Within r²SCANh, rhombohedral Cu₂₄Ta₈OSe₃₁ in R3m, rhombohedral is found to have a volume per atom of 22.9 A^3/atom.
Within r²SCAN, orthorhombic SrTa₂Sb₂O₉ in Fmm2, orthorhombic is found to have a volume per atom of 13.9 A^3/atom.
Within HSE06, orthorhombic LaYTe₃ in Pnma, orthorhombic is found to have a volume per atom of 32.1 A^3/atom.
Within r²SCAN, Mg2Zn3 in Cmce is found to have a volume per atom of 17.5 A^3/atom.
Mn2NbS6 in P-31m was studied in r²SCAN+rVV10, where its volume per atom equals 18.8 A^3/atom.
Within r²SCAN, YMgAu in P-62m is found to have a volume per atom of 22.6 A^3/atom.
Ti2AlSb3 in P-4m2 was studied in r²SCAN, where its volume per atom equals 20.4 A^3/atom.
Within r²SCAN, tetragonal Li₇O₂BrCl₂ in I4/mmm, tetragonal is found to have a volume per atom of 12.9 A^3/atom.
orthorhombic CsYF₄ in Cmcm, orthorhombic was studied in r²SCAN, where its volume per atom equals 22.0 A^3/atom.
Within r²SCAN, orthorhombic DyNiSi₂ in Cmcm, orthorhombic is found to have a volume per atom of 16.0 A^3/atom.
Within r²SCAN+rVV10, Ti2Ge in P-62m is found to have a volume per atom of 16.1 A^3/atom.
Within HSE06+D3, monoclinic Ag₂Ga₂Se₃S in C2, monoclinic is found to have a volume per atom of 23.1 A^3/atom.